DFT results

* (101̄0)-oriented β-Si₃N₄ covered by NH₂ and NH species at respective areal densities of 4.5 and 4.5 per nm², etch step (*N)3Si(NH2) + HF(g) + H2O(g) → (*N)3SiF + H2O(g) + NH3(g) (HF replacing NH2, with H2O as the proton's relay), 1.32 nm² slab model: transition-state theory on r²SCAN+rVV10 (remark: this method missed its lab check on barriers; a proton is already shared or passed in the adsorbed state) log10 of the rate constant in s⁻¹ for reaction from the adsorbed state at 25 °C -0.5, log10 of the rate constant in s⁻¹ for reaction from the adsorbed state at 250 °C 5.7, log10 of the rate constant in s⁻¹ for reaction from the adsorbed state at 600 °C 9.2
* α-cristobalite SiO₂(101) at a hydroxyl coverage of 4.9 nm⁻² (one OH per silanol Si), reaction O-WF3(OH)2* + H2O → O-WF2(OH)3* + HF (co-reactant's ligand exchange; following O-H* + WF6 → O-WF5* + HF and then O-WF5* + H2O → O-WF4(OH)* + HF and then O-WF4(OH)* + H2O → O-WF3(OH)2* + HF; the grafted W is bonded to one O of the surface), lateral cell size 1.63 nm²: transition-state theory on RPBE//r²SCAN+rVV10 (remark: r2SCAN+rVV10 missed its lab check on barriers; a higher saddle may lie on the way) log10 of the rate constant (s⁻¹) for reaction from the adsorbed state at 300 °C 2.2, log10 of the rate constant (s⁻¹) for reaction from the adsorbed state at 400 °C 3.7
* otherwise uncovered germanium (001) surface with 2×1 periodicity, reaction SnH2* → Sn* + H2(g) (elimination from an adsorbed fragment; the group's H leaves with one of its own H atoms) bridging the two atoms of one dimer (Ge and Ge), lateral cell area of 2.56 nm²: transition-state theory on r²SCAN+rVV10 (remark: not checked against measurements; the surface rearranged as it relaxed) log10[k(300 °C)/s⁻¹], starting from the first state of the path 6.0, log10[k(400 °C)/s⁻¹], starting from the first state of the path 7.0, log10[k(500 °C)/s⁻¹], starting from the first state of the path 7.8
* clean Si0.5Ge0.5(001)-2×1, strained to the lattice of Si (−2.0%), reaction AsH3(g) → AsH2* + H* (dissociative adsorption; AsH2 goes to the Si atom and H to the Ge atom) at the two atoms of one dimer (bare Si and bare Ge), 2.36 nm² cell: transition-state theory on RPBE//r²SCAN+rVV10 (remark: r2SCAN+rVV10 missed its lab check on barriers; one random arrangement of the alloy) log10 of the rate constant in s⁻¹ from the adsorbed state at 800 °C 9.5